Calculated properties

HgZnBiBr (P3m1), (11-20) surface, 7.0 Å film | PBE+D3(BJ) | ionization energy 4.7 eV
In3P2As (Imm2), (010) slab, 12.6 Å slab | HSE06@PBE | ionization energy 5.4 eV
NaC (I4_1/acd), (110) slab, 9.5 Å slab | PBE | ionization energy 4.9 eV
PtS2, neutral Pt vacancy in a sheet, 36-atom supercell | revPBE | ionization energy 5.8 eV